{"formula": "ScKTe2", "sg": "R-3m", "xc": "DFT (PBEsol)", "remark": "doubtful", "mean electronic relative permittivity": 8.647, "mean lattice thermal conductivity at 300 K [W/(m K)]": 3.144, "lattice thermal conductivity across the c axis at 300 K [W/(m K)]": 3.526, "lattice thermal conductivity along the c axis at 300 K [W/(m K)]": 2.381, "mean lattice thermal conductivity at 300 K with a single isotope of each element [W/(m K)]": 3.194, "long-wavelength refractive index (mean over directions)": 2.941}
{"formula": "NbO", "sg": "Pm-3m", "xc": "PET-OMAD-S (machine-learned potential)", "remark": "without LO-TO splitting", "highest zone-center phonon frequency [cm⁻¹]": 481}
{"formula": "AlBP2", "sg": "P-4m2", "xc": "PBEsol on HSE06 bands + SOC", "electron mobility at 300 K (mean over directions) [cm²/(V s)]": 248.7, "electron mobility at 300 K (in the basal plane) [cm²/(V s)]": 219.0, "electron mobility at 300 K (along c) [cm²/(V s)]": 308.0, "electron mobility at 300 K (in the strained plane, on average) [cm²/(V s)]": 263.5, "electron mobility at 300 K (normal to the strained plane) [cm²/(V s)]": 219.0, "hole mobility at 300 K (mean over directions) [cm²/(V s)]": 399.6}
{"formula": "MoTaN2", "sg": "P-6m2", "xc": "PET-OMat-S (machine-learned potential)", "formation energy [eV per atom]": -0.8}
{"formula": "perovskite KMgF3", "sg": "Pm-3m", "xc": "DFT (PBEsol)", "mean electron effective mass [electron masses]": 0.51}
{"formula": "B2 GaNi", "xc": "DFT (r2SCAN)", "density of states within about 0.2 eV of the Fermi level [states/eV per atom]": 0.410, "mean Fermi velocity [10⁵ m/s]": 7.599, "shear modulus (Hill average) [GPa]": 49.48, "Young's modulus (Hill average) [GPa]": 135.8, "elastic constant C11 [GPa]": 199.1, "elastic constant C12 [GPa]": 165.3}
{"formula": "3C-SiC", "case": "pressurized to 5 GPa", "xc": "PW91", "hole mass (harmonic mean over directions) [m_e]": 0.511, "expt.": "SiC (3C, F-43m) at ambient pressure: hole mass = 0.45 m_e"}
{"formula": "WHfN2", "sg": "P-6m2", "xc": "DFT (LDA)", "calculated band gap [eV]": 0.0}